r2SCAN run on amorphous Ga-Zn oxide (Ga:Zn = 1:1), O atom (bonded to 1 Ga and 2 Zn; 2.78 Å from the defect) at interstitial H (charge -1; as H on metal; nearest metals Zn at 1.6 Å, Zn at 1.8 Å, Ga at 2.8 Å, Zn at 2.9 Å and Zn at 2.9 Å) (remark: such values missed their lab check; a learned potential made the glass; usually not the lowest form at this charge) finished: electric quadrupole coupling constant C_Q of the O-17 nucleus = 5.61 MHz, quadrupole asymmetry parameter η = 0.63
r2SCAN run on amorphous In-Zn oxide (In:Zn = 1:3), Zn atom (bonded to 4 O; 1.80 Å from the defect) at an O vacancy (charge +2; the missing O was bonded to 4 Zn; nearest metals Zn at 1.8 Å, Zn at 1.9 Å, Zn at 2.0 Å, Zn at 2.1 Å and Zn at 3.0 Å) (remark: not checked against measurements; a learned potential made the glass; without the cell's charged background, about 0.2 eV higher per unit of positive charge; with the core hole its sign may differ) finished: initial-state zinc 1s core-electron binding energy minus its mean value in the film without defects = 0.34 eV, initial-state ΔBE(Zn 1s) vs. the same atom without the defect = 0.20 eV
r2SCAN run on Si0.5Ge0.5(100)-(2×1):H surface (initially one H per dimer atom) with HF added at a coverage of 4.9 nm⁻², recoil ejection of GeH2SiF3 from the surface, 1.22 nm² cell, 0 K, initial velocity along the outward normal given to the whole GeH2SiF3 unit, which is anchored by 1 Ge-Si bond and whose Ge sits 1.66 Å below the top atom finished: length of the Ge-Si bond anchoring it to the surface prior to recoil = 2.38 angstrom, intragroup Ge-Si bond length before the kick = 2.35 angstrom, mean Ge-H bond length within the group before the kick = 1.53 angstrom, mean F-Si bond length within the group before the kick = 1.59 angstrom, total QTAIM charge of the group prior to recoil = -0.18 e
r²SCAN+rVV10//rev-vdW-DF2 run on surface step H2* + I* → HI* + H* over Si/Ti-terminated Ti5Si3(0001) (remark: not checked against measurements; run without spin, with rev-vdW-DF2's change with spin added; the program warned about an electronic state) finished: reaction energy with each species adsorbed separately = 1.20 eV
PBEsol on HSE06 geometries run on wurtzite ZnO (P63mc), S on O's site next to a vacancy of Zn, charge -1, spin 1/2, about Cs symmetry, nucleus: Zn with 4 O at 1.90 to 2.03 Å, 4.14 Å from the atom with the most spin, mean of 2 alike (remark: this charge is never the stable one; the isotropic part lacks core polarization) finished: isotropic hyperfine coupling constant of ⁶⁷Zn = -3.26 MHz, axial hyperfine parameter b(⁶⁷Zn) (where A∥ = a + 2b) = -0.62 MHz
LAK on r²SCAN geometries run on amorphous In-Ga-Zn-O (In:Ga:Zn = 1:2:1), O atom (bonded to 1 In, 1 Ga and 1 Zn; 2.76 Å from the defect) at interstitial H (charge -1; as H on metal; nearest metals Zn at 1.6 Å, Ga at 1.9 Å, Ga at 3.0 Å, Ga at 3.1 Å and Ga at 3.2 Å) (remark: such values missed their lab check; a learned potential made the glass; usually not the lowest form at this charge) finished: electric quadrupole coupling constant C_Q of the O-17 nucleus = 5.05 MHz
r²SCAN on r²SCAN+rVV10 geometries run on hydroxylated α-cristobalite SiO2(101) (single silanols, 4.9 OH/nm²), C atom (in C2H7NSSb; bonded to 3 H and N; one of 2 alike) of the adsorbed product of the step O-Sb(NMe2)2* + H2S → O-Sb(NMe2)(SH)* + HNMe2 (earlier: Sb(NMe2)3 binds at O-H and loses NMe2 as HNMe2), coverage 0.61 × 10¹⁴ cm⁻² (remark: the product may have lower forms; less sure, as electrons probably drifted into a level that the hole pulls down) finished: net Bader charge of the core-ionized carbon atom, core-hole charge included = -0.77 e, core-hole-induced increase in the adsorbate's Bader electron count (overestimates CT) = 0.09
r2SCAN run on WC (P-6m2), Br bound to the C vacancy, Br adjacent to 6 W and 8 C finished: lowest of the three local vibrational mode energies of Br (host atoms fixed) = 40 meV, intermediate ħω of the three localized Br modes in a rigid host lattice = 40 meV, highest of the three localised-mode energies of bromine (frozen host) = 43 meV
harmonic transition-state theory on RPBE//rev-vdW-DF2 run on the reaction Ir(acac)(CO)2* → Ir(CH3C(O)CC(CH3)O)(CO)2* + H* on Ir(211) precovered with 1.6 acac per nm², 1.82 nm² cell, acac: acetylacetonate (remark: the layer rearranges into a higher form than its reference, and a lower one may exist; the layer has a lower arrangement that the search missed; the search may have missed a lower arrangement of the layer; may be too fast, as any rise to the separated fragments isn't counted) finished: log10 k_fwd (s⁻¹) at 200 °C = 13.0, log10 k_fwd (s⁻¹) at 300 °C = 13.1, log10 k_fwd (s⁻¹) at 400 °C = 13.1
rev-vdW-DF2 run on reaction Co(iPr-amd)* + H* → Co* + HiPr-amd* on Co/Si-terminated CoSi2(110), HiPr-amd: N,N'-diisopropylacetamidine, iPr-amd: N,N'-diisopropylacetamidinate (remark: this method puts whole depositions too far uphill) finished: reaction energy with each species adsorbed separately = -0.23 eV
ωB97M-V/SMD//B3LYP-D4 run on the second transition state in the aqueous cleavage of the Si-O bond of Si(OH)2F-OH by two HF, 3 further explicit waters, etchant at 1 mol/L, its parts already together, associative path; at this point: Si-O breaks finished: Wiberg bond index (WBI) for the Si-O bond to the departing group = 0.24, q_IAO(central Si) = 2.00 e, leaving O atom charge (IAO) = -0.73 e
HSE06 run on near-interfacial V_N in an amorphous Al2O3/Si3N4 bilayer, both layers amorphous, a-Si3N4 side, 4.1 Å from interface 2, site with 2 Si nearest neighbors (remark: one site in one model; its rebonding leaves an atom further out short of a bond; this method missed its lab check) finished: isotropic Si-29 hyperfine coupling constant of the atom with the largest spin density, charge state +2 = -224.3 MHz
r²SCAN ΔSCF on HSE06 geometries run on SiO2/Si(110), O atom (bonded to 2 Si at 1.60 to 1.65 Å with an angle of 159°; 2.9 Å from the defect's centre; 0.4 Å into the amorphous SiO2 from the interface) at interstitial H (charge -1; 1.1 Å into the amorphous SiO2 from the interface) in a stack (remark: atoms' shifts narrowly missed their lab check; one small model of the interface) finished: O 1s binding energy shift relative to the average inside the defect-free amorphous SiO2 = -1.47 eV
G0W0@ωB97X-D3(BJ)//ωB97X-D3(BJ) run on gaseous CH2ClBr, name: bromochloromethane (remark: not checked against measurements) finished: binding energy of the occupied level numbered 6 from the HOMO, degenerate sets counted once = 21.7 eV, binding energy of the occupied level numbered 7 from the HOMO, degenerate sets counted once = 25.2 eV, binding energy of the occupied level numbered 8 from the HOMO, degenerate sets counted once = 27.5 eV
DD-PBE0 on HSE06 geometries run on diamond cubic Si, bismuth substitutional next to a zinc substitutional (Bi_Si–Zn_Si), charge 0, spin 1/2, about Cs symmetry, nucleus: Si with 3 Si at 2.33 to 2.34 Å and 1 Zn at 2.44 Å, with the most spin (remark: probably depends on the cell's size) finished: site spin magnetisation (Voronoi-cell integration) = 0.189 electrons
PBEsol on r²SCAN geometries run on TiC (Fm-3m), Y migration by the vacancy mechanism, on Ti's site, paired with a vacancy of Ti (remark: the same calculation in r2SCAN missed its lab check; an upper bound; a lower path may be missing) finished: Q at fixed vacancy concentration = 4.63 eV
HSE06 run on 4H-SiC (P63mc), Ti on Si's site next to interstitial O, in its lowest form at each charge (remark: not checked against measurements) finished: relaxation volume of the defect with charge 0 = 14.8 Å^3, formation energy sensitivity to equibiaxial tensile strain in the (001) plane for the defect with charge 0, ∂E_form/∂ε = -245 meV/%, strain sensitivity of the defect formation energy under [100] uniaxial tensile stress, signed minimum over orientations (q = 0) = -115 meV/%, highest slope of formation energy vs. tensile strain among defect orientations, uniaxial stress along [100], charge 0 = -61 meV/%
r2SCAN run on a-InGaO (In:Ga = 2:1), In atom (bonded to 5 O; 3.65 Å from the defect) at interstitial H (charge -1; as a hydroxyl; nearest metals In at 2.8 Å, In at 2.9 Å, Ga at 2.9 Å, In at 3.0 Å and In at 3.1 Å) (remark: not checked against measurements; a learned potential made the glass; metals trap two of the electrons, and in HSE06 such forms are almost never as stable as charge +1; includes a lasting rearrangement of the glass; without the cell's charged background, about 0.2 eV higher per unit of positive charge; with the core hole its sign may differ) finished: initial-state indium 1s core-electron binding energy minus its mean value in the film without defects = 0.13 eV, initial-state ΔBE(In 1s) vs. the same atom without the defect = 0.09 eV
r2SCAN run on a-In2O3, O atom (neighbours In at 2.07 Å (which has 4 O), In at 2.11 Å (5 O), In at 2.14 Å (5 O); 2.1 Å from the defect) at an O vacancy (charge +2; the missing O was bonded to 4 In; nearest metals In at 2.2 Å, In at 2.6 Å, In at 2.7 Å, In at 2.8 Å and In at 3.6 Å) (remark: such values missed their lab check; a learned potential made the glass; includes a lasting rearrangement of the glass) finished: electric quadrupole coupling constant C_Q of the O-17 nucleus = 5.99 MHz, quadrupole asymmetry parameter η = 0.09
rev-vdW-DF2//r²SCAN+rVV10 run on fluorinated anatase TiO2(101), with 5.2 terminal F and 5.2 bridging F per nm², etch step *TiF2 + *O + HF(g) + H2O(g) → *TiF2-F + *O-H + H2O(g), where F is shared with Ti (HF splitting its H-F bond over TiF2 and O, with H2O as the proton's relay), 1.16 nm² cell (remark: not checked against measurements) finished: E_coads of both molecules before reaction (negative if bound) = -0.75 eV, net reaction energy including product desorption, relative to the separated reactants = 0.64 eV
r2SCAN run on amorphous InGaZnO4 with a low mass density of 5.53 g cm⁻³, Ga atom (bonded to 5 O; 3.79 Å from the defect) at two interstitial H from a split H2 (charge 0; as one H on metal and a hydroxyl; the metals nearest to either H are Zn at 1.6 Å, Ga at 2.4 Å, Zn at 2.5 Å, Ga at 2.6 Å and Zn at 2.7 Å) (remark: not checked against measurements; a learned potential made the glass; with the core hole its sign may differ) finished: initial-state gallium 1s core-electron binding energy minus its mean value in the film without defects = -0.21 eV, initial-state ΔBE(Ga 1s) vs. the same atom without the defect = -0.04 eV
PW6B95-D3(BJ)//ωB97X-D3(BJ) run on initial complex of MoO2F2 with SiH(CH3)3 on the gas-phase ligand-exchange pathway to MoH(O)2F + SiF(CH3)3, spin singlet (remark: not checked against measurements) finished: relative enthalpy ΔH at 298 K (isolated reactants taken as zero) = -21.9 kJ/mol
binary-encounter-Bethe (BEB) theory on G0W0 levels//ωB97X-D3(BJ) run on gaseous n-C6H14, name: hexane (remark: not checked against measurements) finished: electron energy at which the ionization cross section peaks = 72 eV
rev-vdW-DF2 run on Si/Ti-terminated (131) surface of C54-structured TiSi2 containing one I-on-Si point defect at a depth of 0.5 Å, unit cell with a < b < c, I leaves the site during geometry optimization (remark: this method missed its lab check on pure metals; metastable, as the impurity lies lower away from the site) finished: incorporation energy of I in place of Si (I supplied by gaseous HI minus ½ H2, displaced atom going to crystalline Si) = -0.12 eV, E_seg (vs. equivalent site 4.6 Å deep, negative when this site is preferred) = -2.13 eV
DD-PBE0 on HSE06 geometries run on β-Si3N4, palladium on the silicon site (Pd_Si), charge -1, spin 3/2, about Cs symmetry, nucleus: N with 3 Si at 1.75 Å, 2.94 Å from the atom with the most spin (remark: the ground state is unsure) finished: ¹⁴N isotropic hyperfine coupling constant = 2.06 MHz, ¹⁴N anisotropic hyperfine constant b (A∥ = a + 2b) = 0.78 MHz, ¹⁴N NQCC = -2.16 MHz, site spin magnetisation (Voronoi-cell integration) = 0.039 electrons
PBEsol run on selenium-substituted Zn0.67Mg0.33O in the layered hexagonal structure held planar, with 2.08% of anion sites occupied by Se, fully relaxed, single Zn32Mg16O47Se SQS (remark: not checked against measurements) finished: lattice parameter a = 3.454 angstrom, c-axis lattice parameter = 4.422 angstrom
r²SCAN+rVV10 run on bare Mo(110) surface, band of the in-plane vibration of H bonded to three Mo (mixed with the up-and-down vibration of H bonded to three Mo; 4 modes per cell) at the reacting site after the step H2 → H* + H* (H2 dissociates at a bond to H), simulation cell of 1.1 nm² (remark: not checked against measurements; the product may have lower forms) finished: integrated IR absorption intensity per cell, polarised along the surface normal = 0.8 km/mol
PBEsol ΔSCF on HSE06 geometries run on SiO2 on Si0.75Ge0.25(001) strained to Si, O atom (bonded to 2 Si at 1.63 to 1.66 Å with an angle of 130°; 3.4 Å from the defect's centre; 0.8 Å into the amorphous SiO2 from the interface) at a Si dangling bond (backed by three Si) (charge 0; spin moment 1 μB; 0.8 Å into the Si0.75Ge0.25 from the interface) in a stack (remark: atoms' shifts narrowly missed their lab check; one small model of the interface; the alloy is an ordered stand-in; the mean of any spin-split line) finished: O 1s core-level shift (CLS) referenced to the same atom in the defect-free cell = -0.03 eV
ωB97M-V/SMD//B3LYP-D4 run on SiF3-NHSiH3 + H3O⁺ acid hydrolysis reaction in water (Si–N cleavage, silicon nitride cluster model), with 4 extra explicit water molecules and 1 M etchant, via an associative route (remark: this method missed its lab check; no saddle was found, so a constrained structure stands in for it; probably too high, as the hydronium must stay beside the bond) finished: ΔG(separated reactants → Si-N cleavage TS3) at 25 °C = 8.2 kJ/mol
HSE06 run on O vacancy with 2 H atoms added near the interface between HfO2 and Si(001), 6.5 Å into amorphous HfO2 from interface 1, the upper Si(001) face against HfO2 (remark: one site in one model; one charge is only metastable; the passivant doesn't stay bonded at the defect; an unsure charge correction; its depth differs with its charge; this method missed its lab check) finished: (+4/+2) charge transition level above the Si VBM = -0.43 eV, (+3/+2) charge transition level above the Si VBM = -1.48 eV
PBEsol run on S substituting for Al at the coincidence interface of Al-terminated θ-CuAl2(001) with Ta-terminated WC-type TaN(0001), one solute atom per 1.08 nm², matched at 3:15 surface cells, rotated by 15°, TaN strained by 0.1% and -3.7% (remark: the same calculation in r2SCAN missed its lab check; an idealized interface, with no sites tried inside the TaN; the conductor would break within itself first; the fracture surfaces are metastable) finished: Rice-Wang ΔW_sep per solute, solute retained on the cleaved TaN surface (< 0 embrittling) = -2.96 eV
r2SCAN run on Mo3Si (Pm-3n), Cd on Mo's site finished: Bader charge on Cd = 0.06 e, magnetic moment on the Cd atom = 0 Bohr magnetons, Ω_rel = 5.4 Å^3, d_min(Cd-Mo) = 2.55 angstrom, d_min(Cd-Si) = 2.76 angstrom